DFT results

| Compound | Symmetry | Functional | net magnetization [μB/atom] |
|---|---|---|---|
| Cs3Cu2HgF9 | P-3m1 | r2SCAN | 0.13 |